Calculated properties

hcp Ni (space group P63/mmc) | PW91 | total magnetic moment per atom 0.6 μB per atom [expt.: Ni (Fm-3m): saturation moment per atom 0.604 μB (extrapolated to 0 K)]
HfZr3Se8 (space group P-42m, No. 111) | DFT-LDA (remark: doubtful: it includes the strain energy of another functional's geometry) | formation energy from the elements -1.1 eV/atom
Zn2PCl (space group P-4m2, No. 115), using the Ni2PCl cell parameters | GGA-PBE | N(E) within ~0.2 eV of EF 0.332 states/eV per atom
Cd4SSeTe2 (space group P3m1), -0.75% biaxial strain in the (0001) plane | Stillinger-Weber (force field) | cell volume per atom 30 Å3/atom